Computed values

According to LDA, a sheet of Sc2Ge2Se5 has a theoretical lowest direct bandgap of 0.810 eV.

At the HSE06 level, ZrHfO4 in P21 shows a theoretical lowest direct bandgap of 5.418 eV.